## GaN in the P63mc structure containing 6.1×10²⁰ zinc impurities per cubic centimeter on 1.39% of the gallium lattice positions, periodic array of neutral dopants, at the undoped r2SCAN lattice, no spin-orbit coupling
LAK on r2SCAN geometries results
remark: not checked against measurements
dopant scattering potential for holes (rms matrix element times cell volume, between states 0.40 Å⁻¹ apart and 0.08 eV from the band edge): 73 eV Å³

## Ge-site-doped SiGe (F-43m) with 8.7×10²⁰ Al atoms per cm³ (3.7% of that sublattice), ordered alloy, periodic array of neutral dopants, at the undoped r2SCAN lattice, no spin-orbit coupling
LAK on r2SCAN geometries results
remark: not checked against measurements
dopant scattering potential for holes (rms matrix element times cell volume, between states 0.65 Å⁻¹ apart and 0.43 eV from the band edge): 40 eV Å³

## cubic diamond (Fd-3m) with 1.56% substitution of C by B (dopant density 2.8×10²¹ cm⁻³), periodic array of neutral dopants, at the undoped r2SCAN lattice, no spin-orbit coupling
r²SCAN results
remark: not checked against measurements
dopant scattering potential for holes (rms matrix element times cell volume, between states 0.88 Å⁻¹ apart and 0.72 eV from the band edge): 3 eV Å³

## SiGe (F-43m) with Al on 3.12% of the Ge sites (7.3×10²⁰ cm⁻³), ordered alloy, periodic array of neutral dopants, at the undoped r2SCAN lattice, no spin-orbit coupling
TASK on r2SCAN geometries results
remark: not checked against measurements
dopant scattering potential for holes (rms matrix element times cell volume, between states 0.57 Å⁻¹ apart and 0.34 eV from the band edge): 68 eV Å³

## F-43m 3C-SiC with Al impurities filling 6.25% of the Si sites (N_Al = 3.0×10²¹ cm⁻³), periodic array of neutral dopants, at the undoped r2SCAN lattice, no spin-orbit coupling
TASK on r2SCAN geometries results
remark: not checked against measurements
dopant scattering potential for holes (rms matrix element times cell volume, between states 1.02 Å⁻¹ apart and 0.17 eV from the band edge): 41 eV Å³

## F-43m 3C-SiC with B impurities filling 3.7% of the Si sites (N_B = 1.8×10²¹ cm⁻³), periodic array of neutral dopants, at the undoped r2SCAN lattice, no spin-orbit coupling
HSE06 on r2SCAN geometries results
remark: not checked against measurements
dopant scattering potential for holes (rms matrix element times cell volume, between states 0.83 Å⁻¹ apart and 0.26 eV from the band edge): 16 eV Å³

## In-site-doped InAs (F-43m) with 5.6×10²⁰ Be atoms per cm³ (3.12% of that sublattice), periodic array of neutral dopants, at the undoped r2SCAN+rVV10 lattice, no spin-orbit coupling
r²SCAN results
remark: not checked against measurements
dopant scattering potential for holes (rms matrix element times cell volume, between states 0.52 Å⁻¹ apart and 0.24 eV from the band edge): 37 eV Å³

## In-site-doped InAs (F-43m) with 6.6×10²⁰ Mg atoms per cm³ (3.7% of that sublattice), periodic array of neutral dopants, at the undoped r2SCAN+rVV10 lattice, no spin-orbit coupling
r²SCAN results
remark: not checked against measurements
dopant scattering potential for holes (rms matrix element times cell volume, between states 0.60 Å⁻¹ apart and 0.28 eV from the band edge): 7 eV Å³

## SiGe (F-43m) with Tl on 6.25% of the Si sites (1.5×10²¹ cm⁻³), ordered alloy, periodic array of neutral dopants, at the undoped r2SCAN lattice, no spin-orbit coupling
HSE06 on r2SCAN geometries results
remark: not checked against measurements
dopant scattering potential for holes (rms matrix element times cell volume, between states 0.80 Å⁻¹ apart and 0.36 eV from the band edge): 170 eV Å³

## Ga-site-doped GaAs (F-43m) with 6.9×10²⁰ Zn atoms per cm³ (3.12% of that sublattice), periodic array of neutral dopants, at the undoped r2SCAN lattice, no spin-orbit coupling
HSE06 on r2SCAN geometries results
remark: not checked against measurements
dopant scattering potential for holes (rms matrix element times cell volume, between states 0.55 Å⁻¹ apart and 0.27 eV from the band edge): 42 eV Å³

## GaN (P63mc) with Zn on 2.08% of the Ga sites (9.2×10²⁰ cm⁻³), periodic array of neutral dopants, at the undoped r2SCAN lattice, no spin-orbit coupling
TASK on r2SCAN geometries results
remark: not checked against measurements
dopant scattering potential for holes (rms matrix element times cell volume, between states 0.61 Å⁻¹ apart and 0.17 eV from the band edge): 61 eV Å³

## P-site-doped InP (F-43m) with 7.3×10²⁰ C atoms per cm³ (3.7% of that sublattice), periodic array of neutral dopants, at the undoped r2SCAN+rVV10 lattice, no spin-orbit coupling
r²SCAN results
remark: not checked against measurements
dopant scattering potential for holes (rms matrix element times cell volume, between states 0.62 Å⁻¹ apart and 0.28 eV from the band edge): 6 eV Å³

## GaAs (F-43m) with 6.25% of the As atoms replaced by C (1.4×10²¹ cm⁻³), periodic array of neutral dopants, at the undoped r2SCAN lattice, no spin-orbit coupling
HSE06 on r2SCAN geometries results
remark: not checked against measurements
dopant scattering potential for holes (rms matrix element times cell volume, between states 0.78 Å⁻¹ apart and 0.29 eV from the band edge): 54 eV Å³

## P-4m2 phase of Si3Ge with aluminum substituted for 6.25% of its germanium atoms (7.5×10²⁰ dopants per cm³), ordered alloy, periodic array of neutral dopants, at the undoped r2SCAN lattice, no spin-orbit coupling
LAK on r2SCAN geometries results
remark: not checked against measurements
dopant scattering potential for holes (rms matrix element times cell volume, between states 0.57 Å⁻¹ apart and 0.32 eV from the band edge): 83 eV Å³

## F-43m 3C-SiC with B impurities filling 6.25% of the Si sites (N_B = 3.0×10²¹ cm⁻³), periodic array of neutral dopants, at the undoped r2SCAN lattice, no spin-orbit coupling
HSE06 on r2SCAN geometries results
remark: not checked against measurements
dopant scattering potential for holes (rms matrix element times cell volume, between states 1.02 Å⁻¹ apart and 0.17 eV from the band edge): 37 eV Å³

## Ga-site-doped GaAs (F-43m) with 3.4×10²⁰ Mg atoms per cm³ (1.56% of that sublattice), periodic array of neutral dopants, at the undoped r2SCAN lattice, no spin-orbit coupling
r²SCAN results
remark: not checked against measurements
dopant scattering potential for holes (rms matrix element times cell volume, between states 0.48 Å⁻¹ apart and 0.20 eV from the band edge): 34 eV Å³